1. gas-phase ion-pair formation e⁻ + IrCp → Ir⁻ + Cp⁺ + e⁻: ωB97M-V//ωB97X-D3(BJ) (remark: not checked against measurements) thermochemical threshold energy at 0 K 9.83 eV
2. gas-phase dissociative ionization e⁻ + CaMe2 → CaMe⁺ + CH3 + 2 e⁻: CCSD(T)//ωB97X-D3(BJ) (remark: not checked against measurements) thermochemical threshold energy at 0 K 7.70 eV